First-principles data

## SrLaAg2Ge2 (P-3m1), neutral La vacancy, 24-atom cell
r²SCAN results
DOS within ~0.4 eV of EF: 0.511 states/eV per atom

## NiAs-type TiSe (P63/mmc), In substituting for Ti, 1 in 18
r²SCAN results
DOS within ~0.4 eV of EF: 0.660 states/eV per atom

## D022 NbAl3 (I4/mmm, tetragonal), As substitutional on Nb, site fraction 1/9
HSEsol results
DOS within ~0.4 eV of EF: 0.146 states/eV per atom

## NbSe2 (P-6m2, hexagonal), Sr substitutional on Nb (site 1 of 3), site fraction 1/12
OFR2 results
DOS within ~0.4 eV of EF: 0.659 states/eV per atom

## MoCo2Ni (I-4m2, tetragonal)
MGGAC results
DOS within ~0.4 eV of EF: 0.668 states/eV per atom
spin polarisation of the electronic states near the Fermi level: 13.11 %
maximum spin magnetic moment on a single atom: 1.589 μB

## Zr2InSn (P4/mmm, tetragonal), Cd substitutional on In, site fraction 1/8
GGA-PBEsol results
DOS within ~0.4 eV of EF: 0.577 states/eV per atom

## Ti4Zr2C5 (C2/m, monoclinic), Na substitutional on Zr, site fraction 1/6
GGA-PBEsol results
DOS within ~0.4 eV of EF: 0.376 states/eV per atom

## D019 Ti3In (P63/mmc)
LDA results
remark: doubtful: the average over energy may be far from the value at the Fermi level itself, and can even change the other way
DOS within ~0.4 eV of EF: 1.305 states/eV per atom

## Ba2Mg4Sn3Ge (C222, orthorhombic), Cd substitutional on Mg (site 3 of 3), site fraction 1/12
SOGGA11 results
DOS within ~0.4 eV of EF: 0.292 states/eV per atom

## CaScZn4 (F-43m, cubic)
r²SCAN results
DOS within ~0.4 eV of EF: 0.482 states/eV per atom

## Sc2CoSi2 (P4/mbm, tetragonal), neutral Sc vacancy defect, 30-atom simulation cell
OFR2 results
DOS within ~0.4 eV of EF: 0.691 states/eV per atom

## Cr23C6 (Fm-3m, cubic), Mo substitutional on Cr (3-fold site), site fraction 1/23
GGA-PBEsol results
DOS within ~0.4 eV of EF: 0.830 states/eV per atom

## BaLaO (P4/nmm, tetragonal), Gd substitutional on La, site fraction 1/8
HSE results
remark: doubtful: the cell isn't fully relaxed
DOS within ~0.4 eV of EF: 0.620 states/eV per atom
spin polarisation of the electronic states near the Fermi level: 8.79 %
total spin magnetic moment of the cell: 7.907 μB
maximum spin magnetic moment on a single atom: 6.976 μB

## IrCu3 (P63/mmc, hexagonal), neutral interstitial C atom, 24-atom simulation cell
HSE results
DOS within ~0.4 eV of EF: 0.389 states/eV per atom

## Mg3Zr (P4/mmm, tetragonal), neutral Mg vacancy defect (next to 12 Mg), 48-atom simulation cell
SOGGA results
DOS within ~0.4 eV of EF: 0.654 states/eV per atom

## Ti2VS3 (P6322, hexagonal)
GGA-PBEsol results
DOS within ~0.4 eV of EF: 0.637 states/eV per atom
mixing energy relative to TiS and VS in the P63/mmc structure: 2.497 meV per atom